With DFT-PBEsol, we obtain for Fe₈MgV₃ (R3m) (remark: doubtful) a near-Fermi-level density of states (DOS, window half-width ≈ 0.4 eV) of 1.184 states/eV per atom, an electron spin polarization in an energy window around EF of -9.13 % and a maximum site-projected spin moment of 1.556 μB.

Calculations on Al₂In₄N₃Sb₃ (P3m1) with rev-vdW-DF2 yield a near-Fermi-level density of states (DOS, window half-width ≈ 0.4 eV) of 0.366 states/eV per atom.

Calculations on Cu4Ag2Al9 (C2/m) (-0.75% uniaxial strain along [010]) with DFT-r2SCAN yield a near-Fermi-level density of states (DOS, window half-width ≈ 0.4 eV) of 0.298 states/eV per atom, a strain energy of 0.349 meV atom⁻¹ and a σ (uniaxial, tension positive) of -0.855 GPa.

Calculations on Si₃Sn₄ (R3m) (+2% equibiaxial strain in (0001), other strain components zero) with DFT (LDA) yield a near-Fermi-level density of states (DOS, window half-width ≈ 0.4 eV) of 0.092 states/eV per atom.

Calculations on S₇Sn₃TeW (Pm) with rev-vdW-DF2 yield a near-Fermi-level density of states (DOS, window half-width ≈ 0.4 eV) of 0.277 states/eV per atom.

Calculations on Co6PdGe4 (P3m1) with MVS yield a near-Fermi-level density of states (DOS, window half-width ≈ 0.4 eV) of 0.997 states/eV per atom, an electron spin polarization in an energy window around EF of -63.09 % and a maximum site-projected spin moment of 1.899 μB.

With rMGGAC, we obtain for CrNbSe₅ (P2₁/m) a near-Fermi-level density of states (DOS, window half-width ≈ 0.4 eV) of 0.214 states/eV per atom, an electron spin polarization in an energy window around EF of 35.09 % and a maximum site-projected spin moment of 3.050 μB.

Calculations on O₈VW₃ (Pmmm) with DFT-PBEsol yield a near-Fermi-level density of states (DOS, window half-width ≈ 0.4 eV) of 0.410 states/eV per atom and a relative energy vs. Immm ordering of 27.32 meV atom⁻¹.

With optPBE-vdW, we obtain for La₃O₆Sc₂Y (C2/m) ([001] axis strained uniaxially by -1%) a near-Fermi-level density of states (DOS, window half-width ≈ 0.4 eV) of 0.354 states/eV per atom.

With SCAN+rVV10, we obtain for AgAuPd₂W₂ (Imma) (at 12 gigapascals) a near-Fermi-level density of states (DOS, window half-width ≈ 0.4 eV) of 0.410 states/eV per atom.

Calculations on Bi₉Cd₄Sr₉ (Pbam) ((010) biaxial strain, ε = -1%) with DFT-HSE06 yield a near-Fermi-level density of states (DOS, window half-width ≈ 0.4 eV) of 0.232 states/eV per atom, a strain energy of 1.315 meV atom⁻¹ and a mean in-plane stress σ∥ (positive = tensile) of -0.640 GPa.

Calculations on AlAs₄In₅P₂ (P4mm) with DFT-r2SCAN yield a near-Fermi-level density of states (DOS, window half-width ≈ 0.4 eV) of 0.421 states/eV per atom.